Computed values

Within r2SCAN+rVV10, the band of the C-H stretch of CH3 bonded to Al and Hf (the lower in wavenumber of 2 such; one mode per cell) at the reacting site after the step O-H* + AlMe3 → O-AlMe2* + CH4 on OH-covered monoclinic HfO₂(1̄11) (2.3 terminal OH nm⁻², 2.3 bridging OH nm⁻²) (1.3 nm² supercell) (remark: not checked against measurements; the product may have lower forms) is found to have an infrared intensity (per cell, field normal to the surface) of 9.2 km/mol. Within PBEsol ΔSCF on r2SCAN+rVV10 geometries, a C atom (in a molecule with no bond to the surface; bonded to 4 C) of intact adsorbed tBuCOOH on α-cristobalite SiO₂(101) surface with 2.4 OSi(CH3)3 and 2.4 OH groups per nm² (adsorbed at an areal density of 0.61/nm²) (remark: not checked against measurements; one of several forms of this termination; at best metastable, as a reacted form is lower) is found to have a core-level C 1s binding-energy shift (relative to C bonded to 4 C in gaseous tBuCOOH) of -0.81 eV.